First-principles data

compound  symmetry  case  functional  remark  calculated VBM–CBM gap [eV]  measured
scheelite strontium tungsten oxide  -  -  HISS  -  6.86  -
Sc2PbTiO6  R3  +3.6% biaxial strain in the (0001) plane, other dimensions held  GGA-PBEsol  -  2.46  -
HgP₂ (mercury phosphide)  #12  -  GGA-PBEsol  doubtful  0.00  -
Al₃BP₃N  #25  -  AM05  -  0.39  -
Ba₂HfS₄ (barium hafnium sulfide)  #139  -  PBE0  -  2.24  -
PtSi (platinum monosilicide)  #221  -  GGA-PBEsol  -  0.00  PtSi (B31, Pnma): band gap = 0 eV (a metal, no gap)
elpasolite Cs2NaLuBr6  Fm-3m  -  RS-DDH  -  6.75  -
intermetallic Pt₂CuIn  #139  -  HSE12s  -  0.00  -
MgCdZnO3  P3m1  -1.5% uniaxial strain along [1-100]  r²SCAN  -  0.96  -
Mg₂Cd₃HgS₆ (magnesium cadmium mercury sulfide)  #156  -  DFT-LDA  -  0.76  -
intermetallic Rh₂Ru  #71  -  HSE  -  0.00  -
In₂Ga₂P₃Sb  #38  -  PBEsol+D3(BJ)  -  0.00  -
MgSiO₃ (magnesium metasilicate)  #12  -  DFT-LDA  -  4.66  MgSiO3 (enstatite, Pbca): band gap = 8.8 eV (300 K, normal-incidence specular reflectance)
BaYAgSTe₂  #63  -  HSE  -  1.41  -
ScHfTaO6  P42nm  +1.5% uniaxial strain along [100]  HSE  -  5.01  -
intermetallic MgCuPdZn  #216  -  r²SCAN  -  0.00  -
intermetallic ZrTi₂CdIn₂  #139  lattice fixed to that of ZrTi₂ZnIn₂  r²SCAN  -  0.00  -
MoTa4NbC6  P3m1  -  r²SCAN  -  0.00  -
Ga₄SnSb₂Te  #121  -  PBEsol0+SOC  -  1.20  -
L21 TaNi₂Al  -  -  HISS  -  0.00  band gap = 0 eV (Heusler, a metal, no gap)
LaTlSe₂ (lanthanum thallium selenide)  #194  -  optB88-vdW  -  1.76  -
InAlP₂ (indium aluminum phosphide)  #156  at 4 GPa  HSE  -  2.16  Al0.5In0.5P (alloy, F-43m): smallest direct gap = 2.61 eV (film, 6e+17 carriers per cm³, p-type cladding layer in laser structure, photoreflectance)
Ba2LaNbO6  C2/m  +2% uniaxial strain along [100]  TASK  -  4.25  -
Cd₂Zn₃Se₅ (cadmium zinc selenide)  #160  lattice fixed to that of Cd₂Zn₃S₅  r2SCANh  -  2.15  -
Y₂ScInN₄ (yttrium scandium indium nitride)  #123  -  optB86b-vdW  -  0.00  -
intermetallic TiPtPd  #129  -  GGA-PBEsol  -  0.00  -
InAl₄Sb₅ (indium aluminum antimonide)  #82  lattice fixed to that of GaAl₄Sb₅  GW (G0W0@PBEsol)  -  1.53  -
intermetallic Cu₃ZnGa₂  #123  -  HSE12s  -  0.00  -
Y₂Ag₂Se₃S  #8  -  HISS  -  3.10  -
KAgSO4  I-4  -  HSE  -  4.67  -
intermetallic RuMo₅Al₂  #115  -  HSE  -  0.00  -
intermetallic BaCa₃Pd  #221  -  WC  -  0.00  -